InSbS3 [C2/m] | PBE+D3(BJ) | density: 4.393 g/cm³ | mean distance to the nearest neighbour: 2.538 Å | lattice constant a: 14.24 Å | lattice constant b: 3.662 Å | lattice constant c: 9.923 Å | β of the conventional cell: 103.5 °
TiZrCa2O6 [#87] | GW (G₀W₀@PBE) | calculated band gap: 4.50 eV
CoTi2TaSi4 [#47] | PET-OMat-S (machine-learned potential) | formation energy: -0.36 eV per atom
Ti3NbSi2Ge2 [#47] | MACE-MPA-0 (machine-learned potential) | formation energy: -0.44 eV per atom
2H-silicon carbide | PBE+D4 | longitudinal speed of sound in a polycrystal: 12.17 km/s | transverse speed of sound in a polycrystal: 7.750 km/s | elastic Debye temperature: 1167 K [expt.: SiC (phase not stated): longitudinal speed of sound = 12000 m/s (ceramic, sintered, typical value), transverse speed of sound = 7.57 km/s (typical polycrystalline ceramic, density 3.16 g/cm3), Debye temperature = 1150 K (300 K)]
Sr2ZrPbO6 [P4/mmm] | PBEsol (remark: doubtful: it includes the strain energy of another functional's geometry) | formation energy: -2.52 eV per atom
RhBaSrO4 [#107], under biaxial strain of +2.4% in the (001) plane | PET-OMat-S (machine-learned potential) | energy relative to the unstrained cell: 9.978 meV/atom | mean in-plane stress, positive in tension: 4.183 GPa
tantalum arsenide (TaAs) [#216] | PBEsol | volume: 23.6 Å³ per atom
B27 titanium monosilicide, under biaxial strain of -1.2% in the (100) plane | PBE | longest distance from Si to its first shell of neighbours: 2.776 Å | strain normal to the (100) plane: 1.085 %
TiHfPb2O6 [#99] | PBEsol | bulk modulus: 129 GPa
ZrSi5N8 [#166] | MACE-MPA-0 (machine-learned potential) | elastic constant C44: 171.8 GPa | Poisson's ratio (Hill average): 0.210 | longitudinal speed of sound in a polycrystal: 10.65 km/s | transverse speed of sound in a polycrystal: 6.451 km/s | elastic Debye temperature: 1005 K
phoenicochroite (Pb2CrO5), +1.6% [100] uniaxial strain, lateral dimensions fixed | PET-MAD-S 1.6 (machine-learned potential) | energy relative to the unstrained cell: 1.002 meV/atom | uniaxial stress, positive in tension: 1.219 GPa